## MgZn3O4 in Cmc21
r2SCAN results
ΔEf: -1.98 eV per atom

## CaZn2P2 in P-3m1, neutral Ca_Zn, 30 atoms per supercell
PBE0@PBE results
computed widest gap in the density of states around EF: 2.326 eV
computed occupied-unoccupied gap: 2.326 eV

## InGaAlN3 in Cm, Cd substituting for In (site 2 of 2), 1 in 6
PBE results
lattice parameter along the a axis: 12.29 Å
unit cell dimension b: 3.265 Å
cell parameter along the c axis: 7.841 Å
mean distance between the dopant and its 4 nearest neighbours: 2.242 Å
relative variation of the volume per atom: 0.165 %

## CaPd2Ge2 in I4/mmm, (100) surface, 8.7 Å film
PBE results
average nearest-neighbour interatomic distance: 2.610 Å
vertical distance between the film's topmost and bottommost nuclei: 6.952 Å
shortest interatomic contact: 2.472 Å

## K4AgAuSb2 in C2/m, neutral Au_Ag, 32 atoms per supercell
PBE results
remark: doubtful
computed widest gap in the density of states around EF: 1.039 eV

## LaSc in Pmma
r2SCAN results
V/N: 31.0 Å³ per atom

## LiGaS2 in P3m1, neutral Li-on-Ga antisite, 36-atom cell
r2SCAN results
remark: doubtful: the moment doesn't fit the electron count, so bands are partly filled on this k-mesh
M_tot per cell: 0.988 μB
largest local spin magnetic moment μ_spin: 0.394 μB

## Ge2As2Te5 in P-3m1, neutral V_Te (next to 3 As), 36 atoms per supercell
PBE0 results
largest local spin magnetic moment μ_spin: 0.230 μB

## GeSi5N8 in Pm, neutral Ge_Si (site 3 of 5), 28 atoms per supercell
PBEsol results
computed widest gap in the density of states around EF: 3.980 eV
computed occupied-unoccupied gap: 3.980 eV

## alpha-Cr (001) surface, thickness t = 4.2 Å
r2SCAN results
remark: doubtful
D(E) averaged from about 0.2 eV below to about 0.2 eV above EF: 0.807 states/eV per atom
spin polarisation near the Fermi level: 68.80 %
largest local spin magnetic moment μ_spin: 3.207 μB

## MgZn3Ge2Si2N8 in P1
PBEsol results
mixing enthalpy with respect to P21 Zn2GeSiN4 and P21 Mg2GeSiN4: -1.940 meV/atom

## FeNiB2 in Pmc21, (010) surface, 3.9 Å film
PBE results
remark: doubtful
workfunction: 5.25 eV